Crystal  Symmetry  System  Method  Remark  Result
baddeleyite (zirconium dioxide)  -  interstitial Ti atom (Ti_i)  DFT (r2SCAN)  the spin is unsure; a lower state may be missing  local magnetic moment on the Ti atom in charge state +3, within its PAW sphere 0.64 μ_B; local magnetic moment on the Ti atom in charge state +1, within its PAW sphere 0.60 μ_B; local magnetic moment on the Ti atom in charge state -1, within its PAW sphere 0.38 μ_B
CaF2  Fm-3m  Ti on Ca's site  DFT (r2SCAN)  the spin is unsure  local magnetic moment on the Ti atom in charge state -2, within its PAW sphere 1.71 μ_B
β-silicon nitride  #176  interstitial Ti atom (Ti_i)  DFT (r2SCAN)  the spin is unsure; a lower state may be missing  local magnetic moment on the Ti atom in charge state +2, within its PAW sphere 1.67 μ_B; local magnetic moment on the Ti atom in charge state +1, within its PAW sphere 2.13 μ_B; local magnetic moment on the Ti atom in charge state 0, within its PAW sphere 1.43 μ_B; local magnetic moment on the Ti atom in charge state -1, within its PAW sphere 0.64 μ_B
rocksalt magnesium oxide  -  interstitial Ti atom (Ti_i)  DFT (r2SCAN)  the spin is unsure; a lower state may be missing  local magnetic moment on the Ti atom in charge state 0, within its PAW sphere 1.60 μ_B
cubic diamond (carbon)  -  interstitial Ti atom (Ti_i)  DFT (r2SCAN)  the spin is unsure; a lower state may be missing  local magnetic moment on the Ti atom in charge state -1, within its PAW sphere 0.27 μ_B
HfZrO4  Cmmm  interstitial Ti  DFT (r2SCAN)  the spin is unsure; a lower state may be missing  local magnetic moment on the Ti atom in charge state +3, within its PAW sphere 0.66 μ_B; local magnetic moment on the Ti atom in charge state +1, within its PAW sphere 0.70 μ_B; local magnetic moment on the Ti atom in charge state -1, within its PAW sphere 0.52 μ_B